O8 Sn1 Zr3 in P2
functional: the RPA on the rivals' mixture (on r2SCAN's orbitals)
RPA energy with respect to decomposition products: 44 meV per atom

C1 Ge3 Mo5 in P63/mcm
functional: the RPA on the rivals' mixture (on r2SCAN's orbitals)
RPA energy with respect to decomposition products: 59 meV per atom

Ba2 Br2 Te1 in P-3m1
functional: the RPA on the rivals' mixture (on r2SCAN's orbitals)
RPA energy with respect to decomposition products: 26 meV per atom

Cl6 Mg1 in P-1
functional: the RPA on the rivals' mixture (on r2SCAN's orbitals)
RPA energy with respect to decomposition products: 60 meV per atom

Ba2 Hf3 O8 in C2/m
functional: the RPA on the rivals' mixture (on r2SCAN's orbitals)
RPA energy with respect to decomposition products: 116 meV per atom

C1 N3 Zr4 in R-3m
functional: the RPA on the rivals' mixture (on r2SCAN's orbitals)
RPA energy with respect to decomposition products: 15 meV per atom

Cd2 Li2 O3 in R-3m
functional: the RPA on the rivals' mixture (on r2SCAN's orbitals)
RPA energy with respect to decomposition products: -1 meV per atom

ilmenite-type TiSnO3 in R-3
functional: the RPA on the rivals' mixture (on r2SCAN's orbitals)
RPA energy with respect to decomposition products: 25 meV per atom

C2 N1 Ti8 in C2/m
functional: the RPA on the rivals' mixture (on r2SCAN's orbitals)
RPA energy with respect to decomposition products: 96 meV per atom

hafnium tritelluride in P21/m
functional: the RPA on the rivals' mixture (on r2SCAN's orbitals)
RPA energy with respect to decomposition products: 19 meV per atom

Be1 Mg1 Te2 in I-42d
functional: the RPA on the rivals' mixture (on r2SCAN's orbitals)
RPA energy with respect to decomposition products: 39 meV per atom

Ba2 Ca1 O3 in P-3m1
functional: the RPA on the rivals' mixture (on r2SCAN's orbitals)
RPA energy with respect to decomposition products: 86 meV per atom